| Compound | System | Method | Remark | Ar projectile depth at deepest penetration (from the topmost host atom, positive downward) [Å] | Projectile–Cl d_min over the whole run [Å] | Projectile–F d_min over the whole run [Å] | Projectile–Si d_min over the whole run [Å] | Maximum recoil energy of any Si target atom [eV] | Maximum recoil energy of any Cl target atom [eV] |
|---|---|---|---|---|---|---|---|---|---|
| Cl-terminated Si(100)-(2×1) with 3.4 Cl per nm² replaced by F | one impact of a neutral 25 eV Ar atom, incident along the normal, on a line that passes 1.55 Å from F 1.5 Å above the top and 1.89 Å from Si at the top, slab at 0 K | r²SCAN molecular dynamics | one trajectory, not a mean | 1.09 | 2.61 | 1.86 | 1.87 | 3.00 | 0.90 |